{"formula": "lithium lanthanum iron oxide (LiLa2FeO6)", "sg": "No. 148", "case": "F substitutional on O, 1 in 24", "xc": "DFT-PBEsol", "remark": "not the ground state", "substitution energy [eV]": -1.74}
{"formula": "zinc-blende InAs", "sg": "F-43m", "case": "Te substituting for In, 1 in 16", "xc": "DFT-PBEsol", "remark": "doubtful", "substitution energy [eV]": 2.34}
{"formula": "MnPd12Au3", "sg": "P4/mmm", "case": "Co substituting for Pd (site 5 of 5), 1 in 24", "xc": "DFT-r2SCAN", "substitution energy [eV]": 0.06}
{"formula": "MgRh2NiN", "sg": "P4/mmm", "case": "Ga substituting for Ni, 1 in 6", "xc": "MACE-MPA-0 (machine-learned potential)", "remark": "doubtful", "substitution energy [eV]": 0.38}
{"formula": "monoclinic Ba2BiO6Ta", "case": "Li substitutional on Bi, 1 in 4", "xc": "optPBE-vdW", "remark": "doubtful: it includes the strain energy of another functional's geometry", "substitution energy [eV]": 0.20}
{"formula": "Mg4Zn4S5Te3", "sg": "P3m1", "case": "Br substituting for S (site 3 of 5), 1 in 15", "xc": "DFT-r2SCAN", "substitution energy [eV]": 1.38}
{"formula": "Pt7Ag5 intermetallic", "sg": "No. 10", "case": "Au substitutional on Ag (next to 5 Ag and 7 Pt), 1 in 10", "xc": "DFT-r2SCAN", "substitution energy [eV]": -0.05}
{"formula": "Pt3Sn2 intermetallic", "sg": "No. 63", "case": "In substitutional on Sn (7-fold site), 1 in 12", "xc": "PET-MAD-S 1.6 (machine-learned potential)", "substitution energy [eV]": 0.10}